[DFT-LDA] Sc2Se3 (R-3c): computed smallest direct gap = 1.084 eV [expt.: Sc2Se3 (Fddd): band gap = 2.13 eV]
[B1WC] tetragonal CuIn₂PS₂ (I-4m2, no. 119): computed smallest direct gap = 0.813 eV
[HSE] Hg2Zn2STe3 (Pm), at 2 GPa: computed smallest direct gap = 0.382 eV
[evGW0@r2SCAN] WMo3SSe7 (P3m1), at 6 GPa: computed smallest direct gap = 1.569 eV
[HSE] InGa2PAs2 (Cm): computed smallest direct gap = 1.179 eV, hole mass (harmonic mean over directions) = 0.155 m_e
[r2SCAN+rVV10] monoclinic Sn₂ZnO₂Cl₂ (C2/m, no. 12): computed smallest direct gap = 2.819 eV
[HSE12] HP3-silicon disulfide: computed smallest direct gap = 4.665 eV
[r2SCAN+SOC] rhombohedral ordered IrPTe₀.₂₅Se₀.₇₅ (R3, no. 146): computed smallest direct gap = 1.944 eV
[r2SCANh+SOC] monoclinic BiAlO₃ (Cm, no. 8): computed smallest direct gap = 3.412 eV
[DFT-LDA] AgAuICl (Cm): computed smallest direct gap = 1.943 eV
[HSE] half-Heusler ZrPtSn, uniaxial strain ε = +1.5% along [001]: computed smallest direct gap = 2.117 eV, energy relative to the unstrained cell = 2.428 meV/atom, uniaxial stress, positive in tension = 2.450 GPa
[rev-vdW-DF2] GaAlB2N4 (R3m), +0.5% biaxial strain in the (0001) plane: computed smallest direct gap = 3.651 eV